## SnPbCdS₃ in Pm
DFT-LDA results
remark: doubtful: it includes the strain energy of another functional's geometry
energy of mixing from Pb2SnS3 and Cd2SnS3 in the P21/m structure: 37.52 meV/atom